First-principles data

* In-Ga-Zn oxide (amorphous, 2:1:3 metal atomic ratio), H atom (of a hydroxyl; nearest O at 0.985 and 1.70 Å; its O has Ga at 1.89 Å (which has 5 O), Zn at 1.95 Å (4 O)) at interstitial H (charge -1; as a hydroxyl; nearest metals Zn at 2.4 Å, Zn at 2.5 Å, Ga at 2.5 Å, In at 2.8 Å and Ga at 3.0 Å): HSE06 on r²SCAN geometries (remark: such values missed their lab check, which had only other elements; a learned potential made the glass; metals trap two of the electrons, and in HSE06 such forms are almost never as stable as charge +1; includes a lasting rearrangement of the glass) ²H quadrupole coupling constant C_Q 0.226 MHz, η$_Q$ 0.11
* low-density amorphous structure of InGaZnO$_4$ at 5.24 grams per cubic centimetre, H atom (of a hydroxyl; nearest O at 0.963 and 3.34 Å; its O has Zn at 2.00 Å (which has 3 O), In at 2.14 Å (5 O)) at interstitial H (charge -1; as a hydroxyl; nearest metals Zn at 2.6 Å, In at 2.7 Å, Ga at 3.4 Å, Ga at 3.5 Å and Zn at 3.6 Å): HSE06 on r²SCAN geometries (remark: such values missed their lab check, which had only other elements; a learned potential made the glass; metals trap two of the electrons, and in HSE06 such forms are almost never as stable as charge +1; includes a lasting rearrangement of the glass) ²H quadrupole coupling constant C_Q 0.314 MHz, η$_Q$ 0.04
* amorphous In-Ga-Zn oxide (In:Ga:Zn = 1:4:1), H atom (neighbours Ga at 1.70 Å (which has 4 O), Ga at 1.75 Å (4 O); nearest O at 2.42 and 2.43 Å) at interstitial H (charge -1; as H on metal; nearest metals Ga at 1.7 Å, Ga at 1.8 Å, Ga at 2.7 Å, Ga at 2.9 Å and Zn at 3.2 Å): LAK on r²SCAN geometries (remark: such values missed their lab check, which had only other elements; a learned potential made the glass; usually not the lowest form at this charge) ²H quadrupole coupling constant C_Q 0.087 MHz, η$_Q$ 0.11
* non-crystalline In-Ga oxide of metal composition In:Ga = 2:1, H atom (of a hydroxyl; nearest O at 1.014 and 1.52 Å; its O has Ga at 1.86 Å (which has 5 O), Ga at 1.96 Å (6 O)) at an O vacancy holding two H (charge +2; as one H on metal and a hydroxyl; the missing O was bonded to 1 In and 2 Ga; nearest metals Ga at 1.8 Å, Ga at 2.0 Å, In at 2.6 Å, In at 3.3 Å and In at 3.3 Å): r²SCAN (remark: such values missed their lab check, which had only other elements; a learned potential made the glass; includes a lasting rearrangement of the glass) ²H quadrupole coupling constant C_Q 0.157 MHz, η$_Q$ 0.17
* non-crystalline In-Ga oxide of metal composition In:Ga = 3:1, H atom (of a hydroxyl; nearest O at 0.992 and 1.87 Å; its O has Ga at 2.08 Å (which has 6 O), In at 2.14 Å (5 O), Ga at 2.16 Å (5 O)) at interstitial H (charge +1; as a hydroxyl; nearest metals In at 2.6 Å, Ga at 2.6 Å, Ga at 2.7 Å, In at 2.9 Å and In at 2.9 Å): HSE06 on r²SCAN geometries (remark: such values missed their lab check, which had only other elements; a learned potential made the glass) ²H quadrupole coupling constant C_Q 0.216 MHz, η$_Q$ 0.02
* non-crystalline Ga-Zn oxide of metal composition Ga:Zn = 1:2, H atom (neighbours Ga at 1.52 Å (which has 3 O); nearest O at 2.26 and 2.76 Å) at interstitial H (charge -1; as H on metal; nearest metals Ga at 1.5 Å, Ga at 2.6 Å, Zn at 2.9 Å, Zn at 3.0 Å and Ga at 3.1 Å): HSE06 on r²SCAN geometries (remark: such values missed their lab check, which had only other elements; a learned potential made the glass; usually not the lowest form at this charge; includes a lasting rearrangement of the glass) ²H quadrupole coupling constant C_Q 0.081 MHz, η$_Q$ 0.10
* non-crystalline Ga-Zn oxide of metal composition Ga:Zn = 5:1, H atom (neighbours Ga at 1.55 Å (which has 3 O), Zn at 2.23 Å (4 O); nearest O at 2.51 and 2.66 Å) at interstitial H (charge -1; as H on metal; nearest metals Ga at 1.6 Å, Zn at 2.2 Å, Zn at 2.8 Å, Ga at 2.9 Å and Ga at 3.0 Å): r²SCAN (remark: such values missed their lab check, which had only other elements; a learned potential made the glass; usually not the lowest form at this charge) ²H quadrupole coupling constant C_Q 0.082 MHz, η$_Q$ 0.03
* non-crystalline In-Zn oxide of metal composition In:Zn = 5:1, H atom (of a hydroxyl; nearest O at 0.996 and 1.64 Å; its O has In at 2.28 Å (which has 6 O), In at 2.29 Å (6 O), In at 2.45 Å (6 O)) at interstitial H (charge -1; as a hydroxyl; nearest metals In at 2.6 Å, In at 2.8 Å, In at 2.8 Å, In at 2.8 Å and In at 2.8 Å): LAK on r²SCAN geometries (remark: such values missed their lab check, which had only other elements; a learned potential made the glass; it may ionize in a larger cell; metals trap two of the electrons, and in HSE06 such forms are almost never as stable as charge +1; includes a lasting rearrangement of the glass) ²H quadrupole coupling constant C_Q 0.199 MHz, η$_Q$ 0.02
* amorphous form of Ga$_2$O$_3$, H atom (of a hydroxyl; nearest O at 0.968 and 2.08 Å; its O has Ga at 1.86 Å (which has 4 O), Ga at 1.97 Å (5 O)) at interstitial H (charge -1; as a hydroxyl; nearest metals Ga at 2.4 Å, Ga at 2.4 Å, Ga at 2.9 Å, Ga at 3.3 Å and Ga at 3.4 Å): LAK on r²SCAN geometries (remark: such values missed their lab check, which had only other elements; a learned potential made the glass; metals trap two of the electrons; includes a lasting rearrangement of the glass) ²H quadrupole coupling constant C_Q 0.286 MHz, η$_Q$ 0.08
* non-crystalline Ga-Zn oxide of metal composition Ga:Zn = 1:1, H atom (of a hydroxyl; nearest O at 0.996 and 1.58 Å; its O has Zn at 2.00 Å (which has 5 O), Zn at 2.03 Å (4 O), Zn at 2.04 Å (3 O)) at interstitial H (charge -1; as a hydroxyl; nearest metals Zn at 2.2 Å, Ga at 2.5 Å, Zn at 2.5 Å, Zn at 2.7 Å and Ga at 3.0 Å): LAK on r²SCAN geometries (remark: such values missed their lab check, which had only other elements; a learned potential made the glass; metals trap two of the electrons) ²H quadrupole coupling constant C_Q 0.200 MHz, η$_Q$ 0.10
* non-crystalline In-Zn oxide of metal composition In:Zn = 1:2, H atom (neighbours Zn at 1.66 Å (which has 4 O), In at 1.84 Å (4 O); nearest O at 2.56 and 2.67 Å) at an O vacancy holding two H (charge 0; as two H on metals; the missing O was bonded to 2 In and 1 Zn; nearest metals Zn at 1.8 Å, In at 1.9 Å, In at 2.4 Å, In at 3.1 Å and Zn at 3.6 Å): LAK on r²SCAN geometries (remark: such values missed their lab check, which had only other elements; a learned potential made the glass) ²H quadrupole coupling constant C_Q 0.052 MHz, η$_Q$ 0.62
* non-crystalline In-Ga oxide of metal composition In:Ga = 1:5, H atom (neighbours Ga at 1.58 Å (which has 4 O), Ga at 2.11 Å (4 O); nearest O at 2.34 and 2.39 Å) at interstitial H (charge -1; as H on metal; nearest metals Ga at 1.6 Å, Ga at 2.1 Å, In at 2.9 Å, Ga at 3.0 Å and Ga at 3.0 Å): LAK on r²SCAN geometries (remark: such values missed their lab check, which had only other elements; a learned potential made the glass; usually not the lowest form at this charge) ²H quadrupole coupling constant C_Q 0.075 MHz, η$_Q$ 0.11
* amorphous In-Ga-Zn oxide (In:Ga:Zn = 4:2:3), H atom (neighbours Ga at 1.59 Å (which has 3 O), In at 2.18 Å (5 O); nearest O at 2.45 and 2.55 Å) at an O vacancy holding one H (charge -1; as H on metal; the missing O was bonded to 2 In and 1 Ga; nearest metals In at 1.8 Å, In at 1.8 Å, Ga at 2.1 Å, In at 3.1 Å and Ga at 3.2 Å): LAK on r²SCAN geometries (remark: such values missed their lab check, which had only other elements; a learned potential made the glass; it may ionize in a larger cell; metals trap two of the electrons, and in HSE06 such forms are almost never as stable as charge +1) ²H quadrupole coupling constant C_Q 0.081 MHz, η$_Q$ 0.06
* In-Ga-Zn oxide (amorphous, 10:1:1 metal atomic ratio), H atom (of a hydroxyl; nearest O at 0.979 and 1.93 Å; its O has In at 2.17 Å (which has 6 O), Ga at 2.28 Å (6 O), In at 2.35 Å (5 O)) at interstitial H (charge -1; as a hydroxyl; nearest metals In at 2.5 Å, In at 2.7 Å, In at 2.8 Å, Ga at 2.8 Å and Ga at 2.9 Å): HSE06 on r²SCAN geometries (remark: such values missed their lab check, which had only other elements; a learned potential made the glass; it may ionize in a larger cell; metals trap two of the electrons, and in HSE06 such forms are almost never as stable as charge +1) ²H quadrupole coupling constant C_Q 0.255 MHz, η$_Q$ 0.04
* non-crystalline In-Zn oxide of metal composition In:Zn = 1:3, H atom (neighbours Zn at 1.70 Å (which has 3 O), Zn at 1.89 Å (2 O); nearest O at 2.78 and 2.85 Å) at an O vacancy holding one H (charge -1; as H on metal; the missing O was bonded to 1 In and 3 Zn; nearest metals Zn at 1.5 Å, Zn at 1.9 Å, In at 2.2 Å, Zn at 2.7 Å and Zn at 2.9 Å): HSE06 on r²SCAN geometries (remark: such values missed their lab check, which had only other elements; a learned potential made the glass; it may ionize in a larger cell; metals trap two of the electrons, and in HSE06 such forms are almost never as stable as charge +1) ²H quadrupole coupling constant C_Q 0.055 MHz, η$_Q$ 0.20
* amorphous In-Ga-Zn oxide (In:Ga:Zn = 2:1:2), H atom (neighbours In at 1.89 Å (which has 4 O), In at 1.96 Å (5 O); nearest O at 2.51 and 2.66 Å) at an O vacancy holding two H (charge 0; as two H on metals; the missing O was bonded to 3 In and 1 Zn; nearest metals In at 2.0 Å, Zn at 2.1 Å, In at 2.2 Å, In at 2.3 Å and Zn at 3.6 Å): r²SCAN (remark: such values missed their lab check, which had only other elements; a learned potential made the glass) ²H quadrupole coupling constant C_Q 0.050 MHz, η$_Q$ 0.38